Calculated properties

Calculations on a two-dimensional structure of Ge4S2SeTe (space group Pm) (N = 2 layers) with rev-vdW-DF2 yield a computed lowest direct band-gap energy E_dir of 0.472 eV.